Calculated properties

| crystal | space group | method | result |
|---|---|---|---|
| CaZrP2 | R-3m | PET-OMAD-S (machine-learned potential) | K0 83 GPa |
| CdTaN2 | I41/amd | r2SCAN | formation energy per atom -0.24 eV per atom |